DFT results

ThCr2Si2-type LaIr2Si2(100) surface, 6.2 Å thick by r²SCAN => density of states within about 0.2 eV of the Fermi energy 0.570 states/eV per atom
trigonal AuCuSn2(11-20) surface (space group #164), 6.5 Å thick by PBEsol => density of states within about 0.2 eV of the Fermi energy 0.587 states/eV per atom
PtCoO2 (space group R-3m) by PW91 => density of states within about 0.2 eV of the Fermi energy 0.172 states/eV per atom, Fermi velocity averaged over the Fermi surface 6.149 10⁵ m/s
tetragonal SnSb(100) surface (space group #123), 9.3 Å thick by PBE (remark: doubtful) => density of states within about 0.2 eV of the Fermi energy 0.467 states/eV per atom
rhombohedral InGaTe2 (space group #166) by PBE => density of states within about 0.2 eV of the Fermi energy 0.407 states/eV per atom, Fermi velocity averaged over the Fermi surface 9.587 10⁵ m/s
FeB-type TiSi(010) surface (space group #62), 7.3 Å thick by PBE => density of states within about 0.2 eV of the Fermi energy 0.691 states/eV per atom
bcc W(111) surface, 4.6 Å thick by PBEsol (remark: doubtful) => density of states within about 0.2 eV of the Fermi energy 0.594 states/eV per atom
TaTe4, film, in (110) orientation,, ≈9 Å thick, Te → S substitution at the outermost Te sites by PBEsol => density of states within about 0.2 eV of the Fermi energy 0.468 states/eV per atom
rhombohedral GeIn2Te4 (space group #166) by LDA (VWN) (remark: doubtful: the result may owe much to the strain of another method's geometry) => density of states within about 0.2 eV of the Fermi energy 0.253 states/eV per atom
CoFe, (010) film, about 10 Å thick ({110} on the underlying cubic axes), with W for the outermost Fe by LDA => density of states within about 0.2 eV of the Fermi energy 1.385 states/eV per atom, degree of spin polarisation around EF -41.83 %, largest atomic spin magnetic moment 2.582 μB
trigonal GaAlBi2 (space group #156) by PBEsol (remark: doubtful) => density of states within about 0.2 eV of the Fermi energy 0.036 states/eV per atom
rutile MoO2(100) surface, 9.3 Å thick by PBE (remark: doubtful: the run may have ended in a false, metastable or unconverged electronic or spin state) => density of states within about 0.2 eV of the Fermi energy 0.791 states/eV per atom, degree of spin polarisation around EF 13.94 %, largest atomic spin magnetic moment 1.101 μB
orthorhombic Nb2S3Te (space group #31), 2D sheet, 2 monolayers by PBE+D3(BJ) => density of states within about 0.2 eV of the Fermi energy 0.763 states/eV per atom
cubic Mg3Tm (space group #221) by PBEsol => density of states within about 0.2 eV of the Fermi energy 2.926 states/eV per atom, Fermi velocity averaged over the Fermi surface 1.507 10⁵ m/s, degree of spin polarisation around EF -74.04 %, largest atomic spin magnetic moment 1.292 μB
L12 Fe3Ni(111) surface, 8.3 Å thick by PBEsol => density of states within about 0.2 eV of the Fermi energy 1.214 states/eV per atom, degree of spin polarisation around EF -67.47 %, largest atomic spin magnetic moment 2.767 μB
MnZnS2, film, in (110) orientation,, ≈7-Å-thick layer, film plane {100} in the underlying cubic frame by PBE => density of states within about 0.2 eV of the Fermi energy 0.249 states/eV per atom, degree of spin polarisation around EF 16.05 %, largest atomic spin magnetic moment 4.479 μB